At the rev-vdW-DF2//r2SCAN+rVV10 level, the reaction Ca* + Ga(CH3)3(g) → [1 Ga in Ca's place, with 1 CH3 adsorbed]* + Ca(CH3)2(g) at a top Ca atom (originally bonded to 5 O) on clean CaO(100) (cell area 1.37 nm²) (remark: not checked against measurements) shows a conversion energy ΔE_conv of 4.19 eV.

According to rev-vdW-DF2//r2SCAN+rVV10, the reaction Ti* + 2 GaCl3(g) → [2 Ga in Ti's place, with 2 Cl adsorbed]* + TiCl4(g) at a top Ti atom (originally bonded to 5 O) on bare anatase TiO2(101) (1.55 nm² cell) (remark: not checked against measurements) has a conversion energy ΔE_conv of -0.83 eV.

According to ωB97M-V//r2SCAN+rVV10, the reaction Si* + 2 GaCl3(g) → [2 Ga in Si's place, with 2 Cl adsorbed]* + SiCl4(g) at a top Si atom (originally bonded to 4 O) on amorphous SiO2 with 1.4 free OH per nm² (1.45 nm² cell) (remark: not checked against measurements; a state may be metastable; another Si also takes a fifth neighbour, which the equation doesn't show; one patch of a glass that a learned potential made; the site is in a strained three-membered ring; the surface is metastable, as it has a lower form) has a conversion energy ΔE_conv of -0.24 eV.

According to r2SCAN+rVV10, the reaction Cr* + MoF6(g) → [1 Mo in Cr's place, with 3 F adsorbed]* + CrF3(g) at a top Cr atom (originally bonded to 5 O) on clean Cr2O3(01-12) (cell area 1.32 nm²) (remark: not checked against measurements) has a conversion energy ΔE_conv of -0.50 eV.